Computed values

zinc indium tin antimonide ZnIn2SnSb4 in Amm2 by DFT-PBEsol -> reflectance at 589 nm 41.05 %, refractive index at 589 nm 4.076, extinction coefficient at 589 nm 1.375, refractive index at 193 nm 0.738, extinction coefficient at 193 nm 2.043
PdNi2Co2In in P3m1 by DFT-PBEsol -> reflectance at 589 nm 63.00 %, refractive index at 589 nm 2.386, extinction coefficient at 589 nm 3.786, refractive index at 193 nm 1.405, extinction coefficient at 193 nm 1.784
Hf-Nb-Ga compound Hf4NbGa3 in I4/mmm by DFT-PBEsol -> reflectance at 589 nm 61.08 %, refractive index at 589 nm 4.361, extinction coefficient at 589 nm 4.010, refractive index at 193 nm 1.385, extinction coefficient at 193 nm 2.236
Pt3AgZn2 in P4/mmm by DFT (r2SCAN) -> reflectance at 589 nm 55.64 %, refractive index at 589 nm 2.489, extinction coefficient at 589 nm 3.205, extinction coefficient at 193 nm 1.619
Pd9CuSn2 in P4/mmm by DFT-PBEsol -> reflectance at 589 nm 66.48 %, refractive index at 589 nm 2.319, extinction coefficient at 589 nm 4.081, extinction coefficient at 193 nm 1.604
AlB2-type magnesium diboride by DFT (r2SCAN) -> reflectance at 589 nm 48.54 %, extinction coefficient at 589 nm 1.951, refractive index at 193 nm 2.228, extinction coefficient at 193 nm 1.333
HfZr2Pt4As4 in Pm by DFT-PBEsol -> reflectance at 589 nm 51.30 %, refractive index at 589 nm 3.982, extinction coefficient at 589 nm 2.808, refractive index at 193 nm 2.111, extinction coefficient at 193 nm 2.157
ZrNi2Sb2 in I4/mmm by MS-PBEl -> reflectance at 589 nm 51.93 %, refractive index at 589 nm 3.018, extinction coefficient at 589 nm 2.995, refractive index at 193 nm 1.749, extinction coefficient at 193 nm 2.385
cadmium tin beryllium telluride CdSnBe2Te4 in C2 by hybrid DFT (HSE06) -> reflectance at 589 nm 43.75 %, refractive index at 589 nm 4.670, extinction coefficient at 589 nm 1.029, refractive index at 193 nm 1.470, extinction coefficient at 193 nm 2.490
Sr2CuN2O8 in C2/m by DFT-PBEsol -> reflectance at 589 nm 13.22 %, refractive index at 589 nm 1.887, extinction coefficient at 589 nm 0.602, refractive index at 193 nm 1.996, extinction coefficient at 193 nm 0.517
Hg2ZnS2Se in I4mm, on the lattice of Cd2ZnS2Se by DFT-PBEsol -> reflectance at 589 nm 35.24 %, refractive index at 589 nm 3.748, extinction coefficient at 589 nm 0.779, refractive index at 193 nm 1.133, extinction coefficient at 193 nm 1.806
In5GaAs3Sb3 in Pmm2, +1.5% biaxial strain in the (100) plane, other dimensions held by DFT (r2SCAN) -> reflectance at 589 nm 39.68 %, refractive index at 589 nm 3.890, refractive index at 193 nm 0.908, extinction coefficient at 193 nm 2.179
Cu2HgSnSSe3 in Cm by DFT (r2SCAN) -> reflectance at 589 nm 28.18 %, refractive index at 589 nm 2.795, extinction coefficient at 589 nm 1.079, refractive index at 193 nm 2.040, extinction coefficient at 193 nm 1.658
Al7InP8 in P-3m1 by DFT-PBEsol -> reflectance at 589 nm 54.98 %, refractive index at 589 nm 5.224, extinction coefficient at 589 nm 2.771, refractive index at 193 nm 0.977, extinction coefficient at 193 nm 3.015
Pt-Mn compound PtMn8 in I4/mmm by DFT-PBEsol -> reflectance at 589 nm 71.33 %, refractive index at 589 nm 3.976, extinction coefficient at 589 nm 5.542, refractive index at 193 nm 1.010, extinction coefficient at 193 nm 2.222
titanium zirconium oxide Ti2Zr2O in P4/mmm, -1.6% biaxial strain in the (110) plane by DFT-PBEsol -> reflectance at 589 nm 61.31 %, refractive index at 589 nm 3.276, extinction coefficient at 589 nm 3.948, refractive index at 193 nm 1.063, extinction coefficient at 193 nm 1.855